According to DFT-r2SCAN, the (103)[010] symmetric tilt grain boundary in C11b MoSi2 (uniaxial tensile strain along the GB normal, no Poisson contraction, 0 K, 36-site bicrystal, narrowest width 3.2 Å, GB separation 12 Å, cutoff energy 450 eV) has a mean lateral stress (at the highest normal stress, tension positive) of 8.3 GPa and a shear stress on the boundary plane (at the highest normal stress) of 0.0 GPa.